DFT results

Within PBEsol, BaCa2Pb3S6 (C2/m, monoclinic) is found to have a static relative permittivity of 29.5.

Within DD-RSH-CAM, ordered Cd0.2Zn0.8Te (P3m1, trigonal) ((0001) biaxial strain, ε = -1%) is found to have a calculated bandgap of 2.14 eV.

Within HSE06, NaSTeY (R3m, rhombohedral) (lattice fixed to that of YInSTe) is found to have a calculated E_g^dir of 2.337 eV.

Sr2Co3Ge (R-3m) was studied in HSE06 (remark: doubtful: the cell isn't fully relaxed), where its mean atomic volume equals 20.7 Å³ per atom.

C4Ca3Co (C2/m, monoclinic) ((100) biaxial strain, ε = +0.5%) was studied in PET-OMat-S (machine-learned potential) (remark: doubtful: it relaxed to a cell whose proportions differ from the given one's by over 8%; without LO-TO splitting), where its highest phonon wavenumber at q = 0 (without LO–TO splitting) equals 1633 cm-1.

AsCa2MgN (P4/mmm, tetragonal) (lattice fixed to that of Ca2MgNSb) was studied in SevenNet-0 (machine-learned potential), where its lowest zone-center optical phonon frequency (negative if imaginary) equals -41.49 cm-1.

BaCaPd (P21/m, monoclinic) was studied in vdW-DF3-opt2, where its mean atomic volume equals 35.8 Å³ per atom.

Within r2SCAN, Ca2Cl2Te (P-3m1, trigonal) is found to have a lowest zone-center optical phonon frequency (negative if imaginary) of 109.3 cm-1, a direction-averaged lattice contribution to the thermal conductivity at 300 K of 1.763 W/(m·K), a lattice thermal conductivity perpendicular to the c axis at 300 K of 1.747 W/(m·K), a c-axis phonon thermal conductivity κ_ph at T = 300 K of 1.794 W/(m·K) and a mean phonon thermal conductivity κ_ph at 300 K, excluding phonon-isotope scattering of 1.772 W/(m·K).